When cubic Ti4Ir3PtGe4 [#215] is calculated with hybrid DFT (HSE06), the near-Fermi-level density of states (DOS, window half-width ≈ 0.4 eV) is 0.814 states/eV per atom.